First-principles data

Q: What does DFT-PBEsol give for the (10-11) surface of PbSb2O6-type O6Sb2Sr (space group P-31m, no. 162) (t_film = 7.0 Å)?
A: The specific surface energy is 0.88 J m-2.

Task: estimate the SevenNet-0 (machine-learned potential) result for the (010) surface of Al4AsSb3 (space group Cm, no. 8) (t_film = 4.3 Å).
Answer: specific surface energy 0.37 J m-2

Q: What does DFT (LDA) give for the (010) surface of Al3CoRhRu (space group Amm2, no. 38) (t_film = 8.3 Å) (remark: doubtful: it includes the strain energy of another functional's geometry)?
A: The specific surface energy is 2.63 J m-2.

Task: estimate the SevenNet-0+D3(BJ) (machine-learned potential) result for the (100) surface of Sc3InN4 (space group I4/mmm) (11.3 Å film).
Answer: specific surface energy 1.52 J m-2